Simulation summary

Calculations on La6MgSn2S14 [P3] with r2SCAN yield an ordinary index of refraction n_o (E ⊥ c) of 2.531 and an index of refraction for c-polarized light of 2.552.
Calculations on Er2CdS4 spinel (at 600 kelvin) with r2SCAN yield a phonon frequency below which 50% of the heat is carried for a grain size of 100 nm of 41 cm^-1 and a phonon frequency below which 90% of the heat is carried for a grain size of 100 nm of 110 cm^-1.